First-principles data

Compound  Symmetry  System  Functional  Remark  Result
superlattice of alternating (001) layers of anatase TiO<sub>2</sub> and HfO<sub>2</sub>  -  5 and 1 cation planes in turn, stress-free, space group C2, the ideal anatase cell's axes a ≤ b, single domain at 0 K and fixed strain  r2SCAN+rVV10 with PBEsol's Born charges and ε∞  this method missed its lab check; functionals disagree on whether it's polar  isotropic average of the static dielectric tensor 124; static ε<sub>r</sub> normal to the layers 23.6; static dielectric constant along a 174; b-axis static k value 174; static dielectric constant along c 23.6
Cu  Fm-3m  cleavage fracture on a (111) plane decorated with Bi_Cu substitutional defects, 1 Bi per primitive in-plane unit cell (planar density 18.09 × 10¹⁴ cm⁻²), electrically neutral cell, fracture plane between layers originally 2.06 Å apart  r2SCAN+rVV10 on r2SCAN geometries  not checked against measurements; the guests by themselves already part the crystal  relaxed cleavage energy (sum over both faces) 1.495 J m-2
SiC  P6<sub>3</sub>mc  substitutional C on the Si site at the C core of the vacancy Frank partial, 4H polytype, b = 1/4[0001], u = ⟨11-20⟩, stacking-fault plane (0001), lowest-energy core model found, linear defect density 1 per 12.3 Å  dielectric-dependent r2SCAN hybrid on r2SCAN geometries  the same calculation in r2SCAN missed its lab check in Si  defect–dislocation binding energy for q = 0, positive for attraction 2.10 eV
reaction Ni(CH<sub>2</sub>CHCH<sub>2</sub>)<sub>2</sub>* → Ni(CH<sub>2</sub>CHCH<sub>2</sub>)(CH<sub>2</sub>CHCH)* + H* on Si-terminated NiSi<sub>2</sub>(111) precovered with 2.6 N(CH<sub>3</sub>)<sub>2</sub> per nm²  -  surface cell area 1.15 nm²  rev-vdW-DF2  this method missed its lab check on clean surfaces' barriers  E<sub>a</sub> from the adsorbed reactant 1.31 eV; transition-state energy referenced to the vapor-phase reactant -0.82 eV; coverage-induced shift of the transition-state energy from its clean-surface value, both relative to the gas phase 0.74 eV
intermediate in the aqueous cleavage of the Si-O bond of Si(CH3)(OH)2-OSiH3 (a cluster model of a low-k organosilicate) by acid hydrolysis with H3O⁺  -  4 further explicit waters, etchant at 1 mol/L, associative path; at this point: adduct  B3LYP-D4/C-PCM  -  r(Si–O_leaving) 1.884 Å
the aqueous equilibrium [VO(H2O)5]²⁺ + C2H4NO2⁻ ⇌ [VO(C2H4NO2)(H2O)3]⁺ + 2 H2O  -  ligand, in any protonation state: glycinate  r2SCAN-D4/SMD//B3LYP-D4 with 12 explicit outer waters  the same calculation in ωB97M-V/SMD missed its lab check; the method's mean absolute error on like measurements is 2.9 log units; a structure keeps a stray imaginary mode  log10 of the complex formation constant at 25 °C 9.0
the gas-phase protolysis Mo(CH2CHCH2)4 + CH3OH → Mo(CH2CHCH2)3(CH3O) + CH3CHCH2  -  -  ωB97X-D3(BJ)  -  d(Mo-C) for the reacting bond of reactant 1 2.29 Å; Mayer bond order in reactant 1 of the Mo–C bond involved in the reaction 1.93; q(Mo) (Hirshfeld, reactant 1) 0.48 e; reacting H-O bond distance in reactant 2 0.96 Å; BO_Mayer(H–O) of the reacting bond in reactant 2 0.98
amorphous indium gallium oxide with an atomic In:Ga ratio of 1:1  -  O atom (bonded to 1 In and 3 Ga at 1.94 to 2.18 Å), pristine, quenched model 6  DFT-r2SCAN  such values missed their lab check; a learned potential made the glass  ¹⁷O NMR quadrupolar coupling parameter C_Q 2.19 MHz; quadrupole asymmetry parameter η 0.28
H/GaN(0001)  -  neutral Y atom on Ga's site, 3/4 ML H, 1.05 nm² supercell  r2SCAN+rVV10  includes a rearrangement of the surface  mean length of the Y atom's bonds to the host (in the top atomic layer (a covered site)) 2.27 Å; mean bond length of Y to its host neighbors at a threefold site in the outermost layer 2.21 Å; avg. Y-host bond length (Y in atomic layer 3) 2.20 Å; mean Y-host bond length in the fourth subsurface layer 2.20 Å
cadmium-doped wurtzite ZnO (8.33% of cation sites)  -  (0001) epitaxial film, +2% biaxial strain, alloy modeled by one Zn<sub>44</sub>Cd<sub>4</sub>O<sub>48</sub> SQS, polarization reversal of 48 formula units along the lowest path found without constraints  HSE06 on r2SCAN+rVV10 geometries  -  calculated energy gap (at the transition state) 2.38 eV
bare GaP(110)  -  etch step *PH + HCl(g) → Cl (on 1 Ga) + *PH-H (HCl splitting its H-Cl bond; once the site has reacted with 1 HCl), 1.25 nm² cell  ωB97M-V//r2SCAN+rVV10  not checked against measurements  reaction barrier with respect to the adsorbed reactant 1.06 eV; transition-state energy relative to the separated reactants 0.37 eV; reverse activation barrier, E<sub>a</sub>,rev 0.96 eV
orthorhombic antipolar Hf<sub>0.5</sub>Zr<sub>0.5</sub>O<sub>2</sub> (space group No. 61, Pbca) containing aluminum on 9.38% and vanadium on 9.38% of its cation sites  -  no applied stress, one SQS realization with cell contents Hf<sub>13</sub>Zr<sub>13</sub>Al<sub>3</sub>V<sub>3</sub>O<sub>64</sub>  DFT-PBEsol  not checked against measurements  smallest of the three pseudocubic lattice parameters 4.955 Å; length of the middle pseudocubic axis 5.040 Å; largest of the three pseudocubic cell lengths 5.183 Å
Si<sub>40</sub>C<sub>44</sub>H<sub>60</sub> model of a-SiC:H at 42 at% H  -  reaction Si-CH3 + HBr → Si-Br + CH4 of one molecule with one Si-CH3 bond, attack at Si in 4-fold C coordination, breaking a typical 1.89 Å bond to C, which has 3 H and 1 Si nearest neighbors and bond angles of 111°, 111° and 112° with that bond  r2SCAN on r2SCAN+rVV10 geometries  the same calculation in r2SCAN+rVV10 missed its lab check on reaction energies; the glass is a bond-switching model  reaction energy ΔE (from the isolated molecule and bare glass, byproduct released as gas, negative if favorable) -1.26 eV
β-phase Si<sub>3</sub>N<sub>4</sub> (10-10) surface functionalized with NH<sub>2</sub> at 4.5 groups/nm² and NH at 4.5 groups/nm²  -  etch step (*N)SiF3 + HF(g) → *NH + SiF4(g) (HF breaking the last Si-N back bond; once the site has reacted with 2 HF; the site also has a dative bond to *NH2), 1.32 nm² surface cell  RPBE//r2SCAN+rVV10  r2SCAN+rVV10 missed its lab check on barriers  reaction barrier measured from the adsorbed initial state 1.31 eV; transition-state energy relative to the separated reactants 0.83 eV; backward barrier from the surface-bound products 1.97 eV
AlN(0001), with three F for every four top Al atoms, after replacing 1.0 N per nm² by 3 F each  -  removal of one surface atom as AlF3(g), 1.00 nm² surface cell  RPBE//r2SCAN+rVV10  not checked against measurements; a rebuilt layer, which a real surface needn't reach; an upper bound; the polar slab has an unscreened field  removal energy at the easiest site found, with any ligands taken from the surface 3.45 eV
α-cristobalite SiO2(101) with 4.9 single silanols per nm²  -  reaction O-Si(NMe2)3* + H2O → O-Si(NMe2)2(OH)* + HNMe2 (co-reactant's ligand exchange; following O-H* + Si(NMe2)4 → O-Si(NMe2)3* + HNMe2; the grafted Si is bonded to one O of the surface), 1.63 nm² cell  transition-state theory on RPBE//r2SCAN+rVV10  r2SCAN+rVV10 missed its lab check on barriers  log10 of the number of barrier crossings per second per free site from the gas at 1 Torr and 100 °C -14.0; log10 of the number of barrier crossings per second per free site from the gas at 1 Torr and 200 °C -10.9; log10 of the number of barrier crossings per second per free site from the gas at 1 Torr and 300 °C -8.8; log10 of the number of barrier crossings per second per free site from the gas at 1 Torr and 400 °C -7.4; log10(k<sub>f</sub>/s⁻¹) at 100 °C starting from the adsorbed pre-reaction complex -6.8; log10(k<sub>f</sub>/s⁻¹) at 200 °C starting from the adsorbed pre-reaction complex -2.9
silicon-rich hydrogenated amorphous silicon nitride (SiN:H) with 13% H (modelled as Si52N56H16)  -  reaction Si-Si + HCl → Si-Cl + H-Si of one molecule with one Si-Si bond, at one 2.43 Å bond picked for a low transition state, with the attacked Si bonded to 1 H, 2 N and 1 Si, and the leaving Si to 3 N and 1 Si at angles of 91°, 98° and 145° to the bond, in the product  r2SCAN+rVV10  the glass is a bond-switching model  Bader charge on the attacked Si atom 2.92 e; Bader effective charge of the departing Si atom 2.98 e; Bader charge of the chlorine from the molecule -0.74 e; QTAIM charge of the transferred H atom -0.67 e
the reaction Ni(EtCp)* → Ni* + (EtCp)* on Al-terminated Ni2Al3(10-11)  -  -  harmonic transition-state theory on RPBE//rev-vdW-DF2  the surface itself rearranges; a lower minimum than the products' lies just after the saddle; DFT didn't follow the whole path  lg(k<sub>rev</sub>/s⁻¹) at 300 °C, site-normalised, unit coverages 3.3
periclase (MgO)  -  Sc-on-Mg substitution complexed with a Ga-on-Mg substitution, charge 0, atom: O with 4 Mg at 1.90 to 2.15 Å, 1 Sc at 2.11 Å and 1 Ga at 2.47 Å, 2.1 Å from the defect  DFT-r2SCAN  -  O Bader charge q (ground state) -1.58 e; defect-induced change in the Bader charge on oxygen 0.09 e
clean GaAs(110) surface  -  C atom (bonded to O and 2 C) of intact adsorbed hexafluoroacetylacetone (enol), adsorbed at a surface density of 0.74 × 10¹⁴ per cm²  PBEsol ΔSCF on r2SCAN+rVV10 geometries  not checked against measurements; less sure, as electrons probably drifted into a level that the hole pulls down  C 1s ΔBE (ref. C in gas-phase hfacH, bonded to O and 2 C, bonds to non-H atoms 1.23, 1.43 and 1.54 Å) -3.18 eV
the gas-phase protolysis Ta(NH2)2Cl3 + NH3 → Ta(NH2)3Cl2 + HCl  -  -  transition-state theory with Eckart tunneling on PW6B95-D3(BJ)//ωB97X-D3(BJ)  the same calculation in ωB97M-V missed its lab check on rates  log₁₀ of the rate coefficient in cm³ molecule⁻¹ s⁻¹ at 100 °C in the high-pressure limit -19.9; log₁₀ of the rate coefficient in cm³ molecule⁻¹ s⁻¹ at 200 °C in the high-pressure limit -18.6; log₁₀ of the rate coefficient in cm³ molecule⁻¹ s⁻¹ at 300 °C in the high-pressure limit -17.7; log₁₀ of the rate coefficient in cm³ molecule⁻¹ s⁻¹ at 400 °C in the high-pressure limit -17.0
C  Fd-3m  Ge on C's site at the Lomer edge dislocation, Burgers vector 1/2⟨110⟩, line along ⟨110⟩, glide plane (001), core structure: 5/7 ring, one defect per 10.1 Å of line  HSE06 on r2SCAN geometries  the same calculation in r2SCAN missed its lab check in Si; the crystal between the cell's cores is strongly sheared  defect–dislocation binding energy at E<sub>F</sub> = E<sub>V</sub> + 0.03 eV, positive for attraction 5.60 eV; defect–dislocation binding energy at E<sub>F</sub> = E<sub>V</sub> + 4.49 eV, positive for attraction 5.60 eV
surface reaction AlH(CH<sub>3</sub>)<sub>2</sub>(a) → AlH(CH<sub>3</sub>)(a) + CH<sub>3</sub>(a) on Al-terminated Al<sub>3</sub>Ti(110) with Cl preadsorbed at 10.0 atoms nm⁻²  -  surface cell area 1.4 nm²  RPBE//rev-vdW-DF2  this method puts whole depositions too far uphill; the surface itself rearranges; an adsorbed state may be short-lived; the layer rearranges into a lower form than its reference; the layer has a lower arrangement that the search missed; may include a further rebuilding of the surface  energy change of the surface reaction, each species adsorbed on its own 0.98 eV
substitutionally I-doped w-CdS (P6₃mc), I_S at 1.39% site fraction of the S sublattice, 2.8×10²⁰ cm⁻³  -  periodically repeated neutral impurity, at the pure host's r2SCAN+rVV10 lattice constants, SOC not included  TASK on r2SCAN geometries  not checked against measurements  Fermi level position with respect to the conduction band edge (E<sub>F</sub> − E<sub>c</sub>) 0.570 eV
a single Ti adatom on bare β-Mo2N(001)  -  -  r2SCAN+rVV10  this method missed its lab check on metal adatoms; the slab's magnetism may be an artefact  energy of adsorption from the free atom (negative for stable adsorption) -4.228 eV
Pd incorporated at one Si lattice site lying 2.1 Å under the mixed Ru/Si termination of CsCl-type RuSi(110)  -  -  BEEF-vdW on rescaled rev-vdW-DF2 geometries  the same calculation in rev-vdW-DF2 missed its lab check on pure metals  ΔE<sub>sub</sub> (Pd from Pd(s), Si to Si(s)) 2.22 eV; energy of segregation from the corresponding site 4.2 Å deep to this site (negative if favorable) -0.08 eV
reaction Mo((CH3)3CN)2(N(CH3)2)2* → Mo((CH3)3CN)2(CH3NCH2)(N(CH3)2)* + H* on Si-terminated tetragonal MoSi2(112) precovered with 4.8 Cl per nm²  -  surface cell area 1.65 nm²  harmonic transition-state theory on rev-vdW-DF2  this method missed its lab check on clean surfaces' barriers; the surface itself rearranges; the layer rearranges into a higher form than its reference, and a lower one may exist; may be too fast, as any rise to the separated fragments isn't counted  log10(k<sub>f</sub>/s⁻¹) at 200 °C -4.4; log10(k<sub>f</sub>/s⁻¹) at 300 °C -1.8; log10(k<sub>f</sub>/s⁻¹) at 400 °C 0.1
Si<sub>2</sub>N<sub>2</sub>O glass  -  reaction Si-O + H2S → Si-SH + H-O of one molecule with one Si-O bond, one 1.63 Å bond screened for low saddle-point and product energies, nearest neighbours 3 O plus 1 N for the attacked Si and 2 Si for the leaving O, whose bond angle is 120°  PBE0-D3(BJ) on r2SCAN+rVV10 geometries  the same calculation in r2SCAN+rVV10 missed its lab check on reaction energies; a learned potential made the glass; the attacked bond doesn't fully break  ΔE<sub>r</sub> with respect to the isolated gas molecule and the empty glass host (exothermic if < 0) -0.24 eV
amorphous indium zinc oxide with an atomic In:Zn ratio of 5:1  -  102 O atoms, pristine, quenched model 6  DFT-r2SCAN  such values missed their lab check; a learned potential made the glass  site-averaged absolute value of C_Q for ¹⁷O (all O sites) 2.85 MHz; ⟨abs(C_Q)⟩ of ¹⁷O over the 28 sites with 3 metal–O bonds each 4.06 MHz; ⟨abs(C_Q)⟩ of ¹⁷O over the 74 sites with 4 metal–O bonds each 2.39 MHz
SiH3 adsorbed on Si-terminated MnP-type RhSi(011) (axes b < a < c) precovered with 4.4 PF3 per nm²  -  surface cell area 1.58 nm²  optB88-vdW//rev-vdW-DF2  the same calculation in rev-vdW-DF2 missed its lab check on clean surfaces  energy of formation from SiH<sub>4</sub>(g) and H<sub>2</sub>(g) -0.34 eV
antiparallel MgCl<sub>2</sub>/GaS heterobilayer with AbbA CbA stacking (MgCl<sub>2</sub> on top)  -  stacking listed bottom to top, anions in uppercase, layers strained to a common in-plane lattice constant  HSE06 on r2SCAN+rVV10 geometries  not checked against measurements  calculated energy gap 3.20 eV
the aqueous cleavage of the Zn-O bond of Zn(OH)(H2O)2-OSn(OH)3 (a cluster model of an oxide of In, Ga, Zn or Sn, such as IGZO or ITO) by HF with H3O⁺  -  3 further explicit waters, etchant at 1 mol/L, its parts already together, a path on which the metal first binds the new group  ωB97M-V/SMD//B3LYP-D4  this method missed its lab check; the metal has fewer neighbors than in many solids, so may react far more easily than its film; the metal may hold too few waters; ωB97M-V's barriers on metals are below measured ones; forms with a further bridge, which can be much lower, were left out  ΔG‡ component at 25 °C from the electronic energy in vacuum 59.0 kJ/mol; continuum solvation contribution to the Gibbs energy of activation at 25 °C -6.5 kJ/mol; zero-point energy contribution to the Gibbs free energy of activation at 25 °C -7.8 kJ/mol; thermal enthalpy correction to ΔG‡ (excluding ZPE) at 25 °C -2.2 kJ/mol; contribution of the entropy of activation to ΔG‡ at 25 °C (−TΔS‡) 2.9 kJ/mol